First-principles data

C49 TiSi2 (Cmcm), (110) surface, 17.0 Å film by DFT-PBEsol -> electron work function 3.4 eV; vs expt.: TiSi2 (Fddd): work function = 3.95 eV
cubic HfCrRuAl (#216), (110) face, 6.6 Å slab by DFT-HSE06 -> electron work function 4.3 eV